Simulation summary

Task: estimate the r2SCAN's bands fitted to HSE06's (with spin-orbit coupling) result for ordered TlIn$_{0.5}$Ga$_{0.5}$Te$_{2}$ [P4/nbm, #125].
Answer: energy gap E$_{g}$ of the band structure used, at the HSE06+SOC level 0.80 eV

Q: What does hybrid DFT (HSE06) give for ordered Mg$_{0.5}$Zn$_{0.5}$S [Pmn2$_{1}$, #31]?
A: The cell volume per atom is 21.3 Å3/atom.

Task: estimate the hybrid DFT (HSE06) result for Cs(OF$_{2}$)(PF$_{6}$) [P2$_{1}$/c, #14].
Answer: calculated VBM–CBM gap 6.27 eV

Q: What does hybrid DFT (HSE06) give for LaBiO4 [C2/c] (temperature: 300)?
A: The κ$_{L}$ along c at 300 K (HSE06, phonon BTE) is 2.69 W/(m·K).

Q: What does DFT (r2SCAN) give for FeCoB$_{2}$ [Pmc2$_{1}$, #26] (remark: the magnetic order is undecided)?
A: The net magnetization is 0.00 μ_B/atom.

Task: estimate the DFT-PBEsol result for TiMoN$_{2}$ [Pmmn, #59].
Answer: net magnetization 0.00 μ_B/atom

Q: What does Boltzmann equation in PET-MAD, on a structure that the potential relaxed and DFT didn't give for B$_{2}$AsP [P-4m2, #115] (temperature: 300)?
A: The directionally averaged lattice contribution to the thermal conductivity at 300 K (MLFF + BTE) is 363.79 W/(m·K), the κ$_{L}$ along the highest-κ$_{L}$ direction (BTE, MLIP, 300 K) is 393.80 W/(m·K), the lowest directional lattice thermal conductivity at 300 K from the Boltzmann transport equation with a machine-learning interatomic potential is 303.75 W/(m·K), the anisotropy factor κ$_{lat}$(max)/κ$_{lat}$(min) at T = 300 K from the BTE with MLIP force constants is 1.30, the Tr(κ$_{L}$)/3 of the isotope-pure crystal at 300 K from the phonon Boltzmann equation with an ML interatomic potential is 383.34 W/(m·K) and the mean relative phonon linewidth at 300 K (BTE, machine-learning potential) is 0.12 %.

Q: What does r2SCAN+rVV10 give for a C$_{5}$H$_{8}$ON$_{2}$F$_{4}$(2 0 1) slab [C2/c, #15]?
A: The surface energy γ is 0.15 J/m2.

Task: estimate the DFT (r2SCAN) result for a ZnBe$_{2}$Se$_{2}$S(1 0 0) slab [Imm2, #44].
Answer: surface energy γ 0.50 J/m2

Q: What does r2SCAN+rVV10 give for HfBeSi [P6$_{3}$/mmc, #194]?
A: The mass per unit volume is 8.57 g/cm^3, the ΔE vs. competing phases is -88 meV per atom, the E$_{coh}$ is 5.83 eV atom⁻¹ and the density of states at the Fermi energy is 0.12 per eV per atom.

Task: estimate the DFT (r2SCAN) result for In$_{4}$Ge$_{4}$O$_{13}$F [F-43m, #216].
Answer: ΔE$_{f}$ -1.76 eV atom⁻¹

Q: What does DFT (r2SCAN) give for Pa$_{2}$PbC [R-3m, #166]?
A: The net magnetization is 0.00 μ_B/atom.

Q: What does DFT (r2SCAN) give for TaPt2 [Immm]?
A: The bulk elastic modulus is 276 GPa.

Q: What does DFT (r2SCAN) give for Dy$_{6}$BiO$_{12}$ [R-3, #148]?
A: The mass per unit volume is 8.65 g/cm^3 and the ΔE vs. competing phases is 12 meV per atom.

Task: estimate the HSEsol result for AgAuBr$_{2}$ [C2/m, #12].
Answer: calculated min. direct gap 2.45 eV, calculated band-gap energy (incl. SOC) 2.37 eV, mass per unit volume 7.02 g/cm^3 and ΔE vs. competing phases 52 meV per atom

Q: What does r2SCAN+rVV10 give for KAgZnTe$_{2}$ [Pnma, #62]?
A: The ΔE$_{f}$ is -0.64 eV atom⁻¹.

Q: What does Meep, on r2SCAN give for Ta$_{3}$Co$_{2}$Ni$_{4}$Zn$_{3}$ [P-3m1, #164]?
A: The wire-grid polarizer extinction ratio at 365 nm is 41.7 dB and the wire-grid polarizer transmittance at 365 nm is 62 %.

Task: estimate the DFT (r2SCAN) result for Cs3KHf2O6 [Ama2].
Answer: rigidity modulus 20 GPa and Young's modulus 52 GPa

Task: estimate the DFT (r2SCAN) result for Zr$_{5}$Ti$_{3}$Tc [R3, #146].
Answer: cell volume per atom 20.1 Å3/atom

Q: What does DFT (r2SCAN) give for Mn$_{3}$ScO$_{6}$ [Ibca, #73]?
A: The ΔE$_{f}$ is -2.50 eV atom⁻¹.

Q: What does r2SCAN+rVV10 give for CuGaTeSe [Cc]?
A: The bulk elastic modulus is 65 GPa.

Task: estimate the r2SCAN+rVV10 result for monoclinic TaTe$_{2}$ [C2/m, #12].
Answer: ω$_{p}$ (E ∥ a) 1.44 eV, plasma frequency along the b axis 3.42 eV, Drude plasma frequency for E ∥ c 1.46 eV and intraband plasma frequency maximised over crystal directions 3.42 eV

Task: estimate the DFT (r2SCAN) result for LiRu7N2 [R3m].
Answer: net magnetization 0.00 μ_B/atom

Task: estimate the DFT (r2SCAN) result for polar orthorhombic ZrO$_{2}$.
Answer: κ$_{L}$ along the highest-κ direction at 300 K (r2SCAN, BTE) 9.73 W/(m·K)